Y3Sc2Al3O12 garnet
functional: GGA-PBE
a: 12.422 angstrom
lab value: a = 12.324 Å

TmNi2B2C [I4/mmm]
functional: GGA-PBE
atomic volume: 10.7 Å³/atom